{"compound": "trigonal SiO2(10-11) covered by trigonal SrMg2Bi2(0001), coincidence cell 3", "method": "r²SCAN+rVV10 with HSE06 band edges", "valence offset (film less substrate) [eV]": 5.31, "conduction offset (film less substrate) [eV]": -1.99}
{"compound": "B3 AlSb(110) covered by hexagonal Ba4Ta2O9(0001)", "method": "r²SCAN+rVV10 with HSE06 band edges", "valence offset (film less substrate) [eV]": -1.59, "conduction offset (film less substrate) [eV]": 2.46}
{"compound": "orthorhombic CaH2(011) covered by tetragonal Sr2ZnN2(001)", "method": "r²SCAN+rVV10 with HSE06 band edges", "valence offset (film less substrate) [eV]": 1.32, "conduction offset (film less substrate) [eV]": -1.19}
{"compound": "tetragonal BaTiO3(210) covered by tetragonal Nd2O2Te(103)", "method": "r²SCAN+rVV10 with HSE06 band edges", "remark": "4f levels left out", "valence offset (film less substrate) [eV]": 2.16, "conduction offset (film less substrate) [eV]": 1.04}